Simulation summary

Formula, Case, Functional, Remark, Result
amorphous indium gallium zinc oxide with an atomic ratio of In:Ga:Zn = 2:3:1, "O atom (bonded to 1 In and 2 Ga; 3.56 Å from the defect) at interstitial H (charge -1; as a hydroxyl; nearest metals Ga at 2.5 Å, Ga at 2.7 Å, In at 2.8 Å, In at 3.0 Å and Ga at 3.2 Å)", r²SCAN, "such values missed their lab check; a learned potential made the glass; it may ionize in a larger cell; metals trap two of the electrons, and in HSE06 such forms are almost never as stable as charge +1", C_Q(¹⁷O) 5.22 MHz; asymmetry parameter η of the electric field gradient tensor 0.40
NO/Rh(211), supercell area of 1.07 nm², rev-vdW-DF2, -, "ΔE_ads per adsorbate (mean, 13.1 nm^-2, negative = exothermic) -2.27 eV; ΔE_ads per adsorbate (mean, 14.1 nm^-2, negative = exothermic) -2.16 eV; ΔE_ads per adsorbate (mean, 16.9 nm^-2, negative = exothermic) -1.76 eV"